Calculated properties

When Al5 Co1 Ti3 W1 (P4mm, No. 99) is calculated with N12 (remark: doubtful: it includes the strain energy of another functional's geometry), the formation energy from the elements is -0.36 eV atom⁻¹.
When Ga3 Hf2 Si1 (Fddd, No. 70) is calculated with GGA-PBEsol, the formation energy from the elements is -0.33 eV atom⁻¹.
When La2 O12 Sr2 W2 Zn1 (R-3m, No. 166) is calculated with SOGGA (remark: doubtful: it includes the strain energy of another functional's geometry), the formation energy from the elements is -2.71 eV atom⁻¹.
We ran r2SCAN+rVV10 on Bi1 Sb3 Ti2 (Fmm2, No. 42) (remark: doubtful: it includes the strain energy of another functional's geometry) and found that its formation energy from the elements is -0.38 eV atom⁻¹.